{"formula": "Ce4 O1 S6", "sg": "P6₃mc", "xc": "hybrid DFT (HSE06)", "maximum absolute site-projected moment within Ce spheres [Bohr magnetons]": 0.81, "maximum absolute site-projected moment within S spheres [Bohr magnetons]": 0.15}
{"formula": "Ac2 Mn1 O6 Sn1", "sg": "C2/m", "xc": "hybrid DFT (HSE06)", "maximum absolute site-projected moment within Mn spheres [Bohr magnetons]": 4.21}
{"formula": "Cu(HSeO3)2", "sg": "P21/c", "xc": "hybrid DFT (HSE06)", "maximum absolute site-projected moment within Cu spheres [Bohr magnetons]": 0.76}
{"formula": "C₁₄H₁₄B₂CuN₂O₈S₄", "sg": "P1̄", "xc": "hybrid DFT (HSE06)", "maximum absolute site-projected moment within Cu spheres [Bohr magnetons]": 0.49}
{"formula": "CsCe2Cl6", "sg": "P-31m", "xc": "hybrid DFT (HSE06)", "maximum absolute site-projected moment within Ce spheres [Bohr magnetons]": 1.28}
{"formula": "C7H11ClCuN2O", "sg": "P-1", "xc": "hybrid DFT (HSE06)", "maximum absolute site-projected moment within Cu spheres [Bohr magnetons]": 0.69}
{"formula": "O8 Sr1 Ti4", "sg": "P1̄", "xc": "hybrid DFT (HSE06)", "maximum absolute site-projected moment within Ti spheres [Bohr magnetons]": 0.65}
{"formula": "CrI₂·2H₂O", "sg": "C2/m", "xc": "hybrid DFT (HSE06)", "maximum absolute site-projected moment within Cr spheres [Bohr magnetons]": 3.13}